DFT results

Formula & Symmetry & System & Theory & Remark & Result \\
\hline
4H-SiC & P63mc & Fe on C's site, 4H polytype, quasi-cubic (k) C site, charge +1, 1 unpaired electron, Fe relaxed off the site, like an interstitial beside a vacancy & r2SCAN + T-matrix & not checked against measurements; the defect's scattering is probably a little low; a charged defect's resonance can depend on the cell's size; leaves out scattering by the defect's spin or reorientation & lowest phonon resonance frequency (sharp or broad resonance) in the scattering phase shifts 4.0 THz \\
one NO molecule on isolated monolayer h-BN perforated by a ten-atom, two-ring pore with 8 edge atoms each passivated by one H & - & at the top of the barrier to passing through, sides of the relaxed defect inequivalent, one called upper & rev-vdW-DF2 on r2SCAN+rVV10 geometries & - & total spin moment M$_{s}$ 1 μ_B \\
gallium nitride (GaN) & - & O replacing N complexed with Li replacing Ga, charge +1, spin 1, about C1 symmetry, nucleus: Ga with 4 N at 1.93 to 1.95 Å, 1.95 Å from the atom with the most spin, the highest in isotropic coupling's size of 3 such & HSE06 & - & C$_{Q}$(⁶⁹Ga) 13.8 MHz; asymmetry parameter η 0.09; ∫(ρ↑ − ρ↓) dV over the atom's Voronoi cell -0.004 electrons; s-projected spin magnetization within the atom's PAW sphere -0.006 electrons; p-orbital spin population in the atom's PAW sphere -0.008 electrons; N$_{d}$↑ − N$_{d}$↓ in the atom's PAW sphere 0.010 electrons \\
amorphous ternary oxide containing indium and zinc in a mole ratio of 2 to 1 & - & In atom (bonded to 6 O at 2.16 to 2.33 Å), defect-free, melt-quenched sample 8 & r2SCAN & such values missed their lab check, which had only other elements; a learned potential made the glass & ¹¹⁵In C_Q 191 MHz; electric field gradient asymmetry parameter 0.30 \\
clean W(110) & - & C atom (in C2H6Al; bonded to 3 H and Al) of the adsorbed product of the step AlHMe2 → AlMe2* + H*, surface coverage 0.88 nm⁻² & r2SCAN ΔSCF on r2SCAN+rVV10 geometries & not checked against measurements; the product may have lower forms & core-level C 1s binding-energy shift (relative to C bonded to 3 H and Al in gaseous AlHMe2, after adding the adsorbate-free surface's work function) -1.60 eV; initial-state part of the C 1s shift (relative to C bonded to 3 H and Al in gaseous AlHMe2, after adding the adsorbate-free surface's work function) 0.51 eV; final-state (screening) part of the C 1s shift (relative to C bonded to 3 H and Al in gaseous AlHMe2, after adding the adsorbate-free surface's work function) -2.11 eV \\
tetragonal InAlP$_{2}$ (indium aluminum phosphide) & P$\bar{4}$m2 & Ti interstitial & DD-RSH-CAM & a lower state may be missing; this method missed its lab check on levels & no-phonon line energy for electron trapping by the defect in charge state +2 1.34 eV; lattice relaxation energy for electron capture by the +2 charge state 0.61 eV; photoluminescence peak energy for radiative recombination of a conduction-band electron with the defect in charge state +2 0.73 eV; emission FWHM at 300 K for electron capture in charge state +2 0.42 eV \\
amorphous In-Ga oxide (In:Ga = 3:1) & - & O atom (bonded to 2 In and 1 Ga; 3.89 Å from the defect) at an O vacancy (charge +2; the missing O was bonded to 2 In and 2 Ga; nearest metals Ga at 2.3 Å, In at 2.3 Å, Ga at 2.4 Å, In at 2.6 Å and Ga at 3.4 Å) & r2SCAN & not checked against measurements; a learned potential made the glass; includes a lasting rearrangement of the glass; without the cell's charged background, about 0.2 eV higher per unit of positive charge; with the core hole its sign may differ & initial-state O 1s core-level binding energy shift relative to the O average in the defect-free film 0.11 eV; O 1s binding energy shift in the initial-state approximation, relative to the same atom without the defect 0.18 eV \\
reaction Si$_{2}$H$_{6}$* → SiH$_{3}$SiH$_{2}$* + H* on Ru/Si-terminated CsCl-type RuSi(110) precovered with 14.4 Si per nm² & - & surface cell area 0.97 nm² & rev-vdW-DF2 & - & Si–H distance in the transition state, breaking bond 1.63 Å; ν‡ (magnitude of the imaginary frequency, fixed slab) 225 cm-1; net adsorbate charge at the transition state from Bader analysis -0.15 e; ZPE difference between transition state and initial state -0.07 eV \\